When diffusion of the Ni self-interstitial along the Σ3 (112)[1-10] symmetric tilt grain boundary in CsCl-type NiAl is calculated with DFT-PBEsol (remark: not checked against measurements), the ΔE_seg (reference: same defect in bulk NiAl, negative = segregation favored) is -1.17 eV.